Simulation summary

compound  symmetry  functional  electron Fröhlich coupling constant  polaron binding energy for electrons [meV]  polaron mass for electrons [m_e]  Fröhlich coupling constant α for holes  polaronic binding energy of a hole [meV]  m_pol (holes) [m_e]
Sr2ScAsO6  Fm-3m, no. 225  r2SCAN  2.13  159  0.84  3.74  286  4.6